First-principles data

According to DFT-PBEsol, the Al_Zn defect in rhombohedral Bi2MnO6Zn (R3) (1 in 4) has a substitution energy E_sub of -3.22 eV. According to r2SCAN+SOC, the trigonal Al2InPSb2(11-20) surface (P3m1) (4.3 Å film) has an E_vac − E_VBM of 5.48 eV.